rev-vdW-DF2 gives In2CuSn3 in P63/mmc, #194 (remark: doubtful: it includes the strain energy of another functional's geometry) a ΔHf of 0.09 eV per atom.